{"compound": "BaTeO4", "space_group": "P21/c", "system": "H substituting for O (site 3 of 4), 1 in 32", "method": "DFT-HSE06", "remark": "doubtful: a label or description may not fit the structure that was computed", "mean distance from the doped site to its 2 nearest neighbours [Å]": 2.098}
{"compound": "VNCl4", "space_group": "P-1, triclinic", "system": "Si_N defect, 1 in 6", "method": "r2SCAN+D3(BJ)", "remark": "doubtful: a label or description may not fit the structure that was computed", "mean distance from the doped site to its 2 nearest neighbours [Å]": 2.063}
{"compound": "RbNbS3", "space_group": "Cm, monoclinic", "system": "As_S defect (site 3 of 4), 1 in 18", "method": "DFT-PBEsol", "remark": "doubtful: the result may have an error that comes from the set-up or the analysis", "mean distance from the doped site to its 2 nearest neighbours [Å]": 2.668}
{"compound": "Ba2YAuO6", "space_group": "Fm-3m, cubic", "system": "Cl_O defect, 1 in 24", "method": "DFT-r2SCAN", "mean distance from the doped site to its 2 nearest neighbours [Å]": 2.364, "change in volume per atom [%]": 3.697}
{"compound": "cubic BaZrO3", "space_group": "Pm-3m", "system": "Si substituting for O, 8.33% Si", "method": "DFT-r2SCAN", "mean distance from the doped site to its 2 nearest neighbours [Å]": 2.628, "change in volume per atom [%]": 11.00}
{"compound": "Ba2ScZrO6", "space_group": "Fm-3m, cubic", "system": "S_O defect, 1 in 18", "method": "DFT-r2SCAN", "mean distance from the doped site to its 2 nearest neighbours [Å]": 2.428, "change in volume per atom [%]": 3.760}
{"compound": "hexagonal HgO", "system": "Ir_Hg defect, 16.7% Ir", "method": "r2SCAN+rVV10", "remark": "doubtful", "mean distance from the doped site to its 2 nearest neighbours [Å]": 2.083}
{"compound": "orthorhombic ZnSiN2", "space_group": "Pna21, orthorhombic", "system": "Br_N defect (site 1 of 2), 6.25% Br", "method": "DFT-HSE06", "remark": "doubtful: the cells may differ in a second way, such as a distortion that only some of them made, so their differences needn't come from the stated change", "mean distance from the doped site to its 2 nearest neighbours [Å]": 2.319}